DFT results

When NiMn5N5 (P4/nmm, tetragonal) is calculated with r2SCAN (remark: the magnetic order is undecided), the highest magnetic moment on any atom is 3.29 μB.
We ran PBEsol on SrLa3Te4 (Pm-3m) and found that its shear elastic modulus is 27 GPa and its Young modulus is 70 GPa.
When Sr7Ru3O13 (P4/mmm, tetragonal) (double counting: following, bands: pbesol, kelvin: 600, wavelength: 633) is calculated with PBEsol+DMFT at 600 K with no U on the anions, paramagnetic, from the conductivity under 0.5 eV, the DMFT plasma energy from the partial conductivity sum rule with a cutoff of 0.5 eV is 2.61 eV.
When GaAl3N4 (Pmn21) is calculated with HSE06, the volume per atom is 11 Å^3/atom.